Computed values

- Sr(111) on CaF2(110) (fluorite structure): r2SCAN+rVV10 (remark: this method failed a lab check: a work of adhesion's change between two substrates) work of separation 0.63 J/m², work of adhesion (at most twice the metal's surface energy) 0.63 J/m², contact angle 62 degrees
- TiAl(101) on a RuSi(110) substrate: r2SCAN+rVV10 (remark: this method failed its lab check) work of separation 3.64 J/m², work of adhesion (at most twice the metal's surface energy) 3.64 J/m², contact angle 39 degrees
- rhombohedral PdCoO₂(0001)/rhombohedral YOF(0001): r2SCAN+rVV10 (remark: this method failed a lab check: work of separation) work of separation 0.96 J/m²
- Cd(0001) on a RuO₂(110) substrate: r2SCAN+rVV10 (remark: this method failed its lab check) work of separation 1.47 J/m², contact angle 0 degrees
- P21/c HfO2(10-1) on R-3m MgCN2(01-12): r2SCAN+rVV10 work of separation 1.53 J/m², shortest distance across 1.94 Å, interface dipole 0.73 eV
- D03 LaMg₃(100)/monoclinic HfO₂(101̄): r2SCAN+rVV10 (remark: this method failed a lab check: work of separation) work of separation 1.51 J/m²
- P63/mmc RhTe(10-10) on Fm-3m Al(110): r2SCAN+rVV10 work of separation 1.61 J/m², shortest distance across 2.46 Å, contact potential 0.59 eV
- hexagonal Zr₅Al₃C(101̄0)/cubic Fe(110): r2SCAN+rVV10 work of separation 3.89 J/m², shortest distance across 2.45 Å, contact potential -0.43 eV
- monoclinic TaSe₃(101̄)/tetragonal Ta₄N₅(100): r2SCAN+rVV10 work of separation 1.41 J/m², shortest distance across 2.47 Å, contact potential 1.56 eV
- CsCl-type NdCd(110)/monoclinic Nb₂Se(100): r2SCAN+rVV10 work of separation 1.92 J/m², shortest distance across 2.93 Å, contact potential -0.45 eV
- cubic Sc₃InN(110)/cubic La₂Hf₂O₇(110): r2SCAN+rVV10 (remark: this method failed a lab check: work of separation) work of separation 1.32 J/m²
- Pnma Ni2Si(100) on Cmcm Zr3AlN(001): r2SCAN+rVV10 work of separation 4.09 J/m², shortest distance across 2.32 Å, contact potential 0.68 eV